Simulation summary

crystal  case  functional  remark  O–N–O bond angle [°]
tetragonal rutile SnO2  Al(Sn)-N(O) complex, charge +4, C1 symmetry, atom: the defect's N, with 2 O as neighbours  r2SCAN  the defect has a further local mode, which wasn't calculated  114